[r2SCAN+rVV10] NO adsorbed on hydroxylated m-HfO2(-111), 2.3 terminal + 2.3 bridging OH nm⁻², intact molecule, surface coverage 0.76 nm^-2: minimum N-Hf distance between adsorbate N and surface Hf = 2.50 Å, maximum change in N–O bond length upon adsorption = -0.004 Å